formula & symmetry & method & net spin moment [μB/atom] & experiment \\
\hline
SrPt2B & P6222 & r2SCAN & 0.0 & - \\
gamma′-trinickel aluminide & Pm-3m & revTPSS & 0.2 & saturation moment per atom 0.0575 μB (L12) \\
Y3Ru & Pnma & r2SCAN & 0.0 & - \\
Cr2Ta2O11 & R-3m & HSE06 & 0.0 & - \\
Sc2IrGe2 & C2/m & r2SCAN & 0.0 & - \\
zirconium nitride chloride & R-3m & r²SCAN+rVV10 & 0.0 & - \\
SrCo2H6 & Pmma & r2SCAN & 0.0 & - \\
Li2MgBr4 & Cmmm & r²SCAN+rVV10 & 0.0 & - \\
Mn3FeCo4 & P4/mmm & r2SCAN & 2.1 & - \\
CaNi2SnAs & I4mm & r2SCAN & 0.0 & - \\
LaZnIn & P63/mmc & r2SCAN & 0.0 & - \\
Cu2MgSiSe4 & Pmn21 & r2SCAN & 0.0 & - \\
FeCo5Ga2 & P4/mmm & r2SCAN & 1.4 & - \\
Ti2V4O9 & P-3c1 & r²SCAN+U & 0.0 & - \\
KSb2Se4 & P-1 & r2SCAN & 0.0 & - \\
BaMg2(PO4)2 & R-3 & r2SCAN & 0.0 & - \\